First-principles data

We ran GGA-PBEsol on monoclinic MgHgSn2As2P2 [C2] and found that its Voigt–Reuss–Hill shear modulus is 24.86 GPa, its Young's modulus (Voigt–Reuss–Hill average) is 65.14 GPa, its frequency of the highest optical mode at Γ in the computed cell is 345.2 1/cm, its mixing energy relative to MgHgSn2As4 and MgHgSn2P4 in the I-4 structure is 2.723 meV/atom, its Poisson's ratio (Voigt–Reuss–Hill average) is 0.310 and its polycrystalline longitudinal sound velocity is 4.117 km s⁻¹.